Simulation summary

crystal & case & functional & remark & enthalpy at 298 K relative to the separated reactants [kJ/mol] \\
\hline
post-reaction complex of the gas-phase protolysis InF₂I + HI → InFI₂ + HF & spin singlet & PBE0-D3(BJ)//ωB97X-D3(BJ) & not checked against measurements & -144.5 \\
reactant-complex minimum on the gas-phase potential energy surface for the oxidative addition Mo(CH₂CHCHCH₂)₂ + NH₃ → MoH(CH₂CHCHCH₂)₂(NH₂) & total spin 1 & r2SCAN-D4//ωB97X-D3(BJ) & not checked against measurements & -76.1 \\
reactant adduct in the vapor-phase protolysis step W(OH)₃F₃ + H₂O → W(OH)₄F₂ + HF & spin singlet & ωB97M-V//ωB97X-D3(BJ) & not checked against measurements & -38.5 \\
reactant adduct in the vapor-phase protolysis step W(CH₃O)Cl₄ + CH₃OH → W(CH₃O)₂Cl₃ + HCl & multiplicity = 2 & r2SCAN-D4//ωB97X-D3(BJ) & not checked against measurements; strong spin-orbit coupling is left out & -87.0 \\